SevenNet-0 (machine-learned potential) run on indium(III) oxide (In₂O₃) in Pnma finished: structural energy difference relative to the Ia3̄ form = 208.4 meV/atom